Li2BeGaAlS5 (space group C2, #5) | r²SCAN+rVV10 | magnetic moment per atom 0.00 μB per atom
sulvanite-type Cu3VTe4 | r²SCAN | density ρ 6.06 g/cm^3 | ΔE vs. competing phases -49 meV atom⁻¹ | cohesive energy (E_coh) 3.48 eV per atom
Ba2InBi2F (space group P212121, #19), (102) surface | r²SCAN+rVV10 | surface energy per unit area 0.64 J m⁻²
Pr2NiSb2 (space group I-42d, #122), (101) surface, no spin | r²SCAN+rVV10 | surface energy per unit area 1.10 J m⁻²
In2SeS2 (space group I41md, #109) | DD-r²SCANH with spin-orbit coupling | energy by which the lowest direct gap exceeds the band gap with the DD-r2SCANH functional 0.00 eV
Cu(NO3)2 (space group Pbca) | r²SCAN+U | shear elastic modulus 12 GPa | modulus of elasticity 33 GPa
Y8Bi7Te9 (space group Pmm2, #25) | r²SCAN+rVV10 | E_f -1.23 eV per atom
PdPtCdSn (space group Cmcm, #63) | PBEsol | shear elastic modulus 39 GPa | modulus of elasticity 108 GPa